Computed values

According to rev-vdW-DF2, I in place of one Si atom 5.1 Å below the Si-terminated PtSi(011) surface (axes b < a < c) has a height of I above the clean surface's top atoms of -4.99 Å, a displacement of I from the lattice site of 0.30 Å, a distance from I to the nearest Pt of 2.67 Å, a distance from I to the nearest Si of 3.20 Å, a Bader charge of I of 0.25 e and a largest displacement of a host atom of 0.81 Å.
According to rev-vdW-DF2, I in place of one Si atom 0.5 Å below the Si-terminated tetragonal MoSi2(112) surface (I relaxes off the site) has a height of I above the clean surface's top atoms of 1.27 Å, a displacement of I from the lattice site of 2.00 Å, a distance from I to the nearest Si of 2.62 Å, a distance from I to the nearest Mo of 2.90 Å, a Bader charge of I of -0.37 e and a largest displacement of a host atom of 0.35 Å.
According to rev-vdW-DF2, I in place of one Si atom 3.5 Å below the Ni-terminated δ-Ni2Si(100) surface (axes b < a < c, I relaxes off the site) (remark: a host atom moved far off its site) has a height of I above the clean surface's top atoms of -2.42 Å, a displacement of I from the lattice site of 1.11 Å, a distance from I to the nearest Ni of 2.46 Å, a Bader charge of I of 0.10 e and a largest displacement of a host atom of 1.44 Å.
At the rev-vdW-DF2 level, one I atom in Ti(0001) (substitutional site, top surface layer) (optimized geometry has I off its nominal site) (remark: magnetic, but relaxed without spin; metastable, as a structure with a displaced host atom lies lower) shows a height of I above the clean surface's top atoms of 1.32 Å, a displacement of I from the lattice site of 1.32 Å, a distance from I to the nearest Ti of 3.21 Å, a Bader charge of I of -0.74 e and a largest displacement of a host atom of 0.12 Å.
According to rev-vdW-DF2, a single I-for-Si substitution in the terminating Si plane of IrSi(011) (lattice constants ordered b < a < c) has a height of I above the clean surface's top atoms of 0.74 Å, a displacement of I from the lattice site of 0.75 Å, a distance from I to the nearest Ir of 2.75 Å, a distance from I to the nearest Si of 3.11 Å, a Bader charge of I of 0.11 e and a largest displacement of a host atom of 0.16 Å.
At the rev-vdW-DF2 level, one I atom filling a monovacancy 2.2 Å beneath the W(110) surface shows a height of I above the clean surface's top atoms of -2.09 Å, a displacement of I from the lattice site of 0.08 Å, a distance from I to the nearest W of 2.74 Å, a Bader charge of I of -0.40 e and a largest displacement of a host atom of 0.13 Å.
According to rev-vdW-DF2, I in place of one Si atom in the top plane of the Si-terminated C49-TiSi2(021) surface (axes a < c < b, I relaxes off the site) (remark: the real surface would probably be partly covered by its own adatoms) has a height of I above the clean surface's top atoms of 1.24 Å, a displacement of I from the lattice site of 1.92 Å, a distance from I to the nearest Ti of 2.85 Å, a Bader charge of I of -0.49 e and a largest displacement of a host atom of 0.23 Å.
According to rev-vdW-DF2, substitutional I at a top-layer Al site of the Al/Rh-terminated RhAl(110) surface (optimized geometry has I off its nominal site) has a height of I above the clean surface's top atoms of 1.19 Å, a displacement of I from the lattice site of 1.19 Å, a distance from I to the nearest Rh of 2.88 Å, a distance from I to the nearest Al of 3.25 Å, a Bader charge of I of -0.14 e and a largest displacement of a host atom of 0.11 Å.
At the rev-vdW-DF2 level, substitutional I at the Co site 3.0 Å below the Co/Si-terminated CoSi(100) surface (optimized geometry has I off its nominal site) (remark: metastable, as a structure with a displaced host atom lies over 1 eV lower) shows a height of I above the clean surface's top atoms of -2.31 Å, a displacement of I from the lattice site of 0.90 Å, a distance from I to the nearest Co of 2.39 Å, a distance from I to the nearest Si of 2.54 Å, a Bader charge of I of -0.13 e and a largest displacement of a host atom of 1.20 Å.
At the rev-vdW-DF2 level, iodine substituted for one aluminum atom 2.7 Å beneath the aluminum-terminated (110) surface of gamma TiAl (indexed on the four-atom unit cell) shows a height of I above the clean surface's top atoms of -2.66 Å, a displacement of I from the lattice site of 0.07 Å, a distance from I to the nearest Al of 2.86 Å, a distance from I to the nearest Ti of 2.89 Å, a Bader charge of I of -1.21 e and a largest displacement of a host atom of 0.20 Å.